First-principles data

With r2SCAN meta-GGA, we obtain for PtRuV₂ (space group Pmmm) (3 + 3 superlattice) an average distance between Ru and its 12 nearest neighbours of 2.678 Å.